{"compound": "amorphous GaZnO_x (Ga/Zn = 1/1)", "system": "O atom (bonded to 2 Ga and 1 Zn; 3.60 Å from the defect) at interstitial H (charge +1; as a hydroxyl; nearest metals Zn at 2.5 Å, Ga at 2.5 Å, Zn at 2.5 Å, Zn at 2.6 Å and Ga at 2.8 Å)", "method": "LAK on r2SCAN geometries", "remark": "such values missed their lab check; a learned potential made the glass; includes a lasting rearrangement of the glass", "quadrupole coupling C_Q of ¹⁷O [MHz]": -5.34}